## Al5InAs6 (space group P-31m, no. 162), uniaxially strained by -3% along [1-100], zero transverse strain
r2SCAN results
remark: without LO-TO splitting
maximum zone-center phonon frequency (no LO-TO splitting): 354 cm^-1

## Sc3NiCu2 (space group Cmmm, no. 65)
PBEsol results
remark: without LO-TO splitting
maximum zone-center phonon frequency (no LO-TO splitting): 241 cm^-1

## MgPd3Ag2 (space group P-3m1, no. 164)
HSE06 results
remark: without LO-TO splitting
maximum zone-center phonon frequency (no LO-TO splitting): 236 cm^-1

## PbH4O2BrCl (space group Cm, no. 8)
PBEsol results
minimum optical phonon frequency ω_min at the Γ point (imaginary modes negative): 30.70 cm^-1
mean clamped-ion dielectric constant: 3.021
direction-averaged n(0): 1.738